Ba2NiSbO6 (space group I4/mmm) was studied in r2SCAN, where its density of states within about 0.4 eV of the Fermi level equals 0.178 states/eV per atom.
Within HSE06, a neutral palladium-on-lanthanum antisite (PdLa) in La2IrPd3Ga4 (space group P-4m2) (30 atoms per supercell) is found to have a density of states within about 0.4 eV of the Fermi level of 0.455 states/eV per atom.
Ta3Nb3Pd2 (space group R32) was studied in PBEsol, where its density of states within about 0.4 eV of the Fermi level equals 1.044 states/eV per atom.
Within r2SCAN+SOC, Ba6RhPd (space group C2/m) is found to have a density of states within about 0.4 eV of the Fermi level of 0.741 states/eV per atom.